fluorite-type CoSi2 in Fm-3m, vacancy-mediated Cu diffusion on the Co sublattice, path: the lowest for long-range travel by PBEsol (remark: a rival form or path lies close; not checked against measurements) => migration volume (positive if pressure raises the barrier) 4.1 Å^3, rate of change of the diffusion barrier with equibiaxial tensile strain in the (001) plane, lowest value over orientations -67 meV/%, strain derivative of the migration barrier for biaxial strain in the (001) plane (tensile positive), maximum over orientations -9 meV/%, min. dE_m/dε over orientations (uniaxial stress ∥ [100], tensile ε > 0) -30 meV/%, largest (most positive) strain coefficient of the migration energy among orientations, under uniaxial tension along [100] 6 meV/%